When Gd4B4O11F2 in C2/c is calculated with r²SCAN, the Gd a-axis RMS displacement at 298 K is 0.069 Å, the rms displacement u_rms of Gd along [010] at T = 298 K is 0.069 Å, the root-mean-square displacement of gadolinium along the c axis at 298 K is 0.067 Å, the B a-axis RMS displacement at 298 K is 0.072 Å, the rms displacement u_rms of B along [010] at T = 298 K is 0.065 Å and the root-mean-square displacement of boron along the c axis at 298 K is 0.067 Å.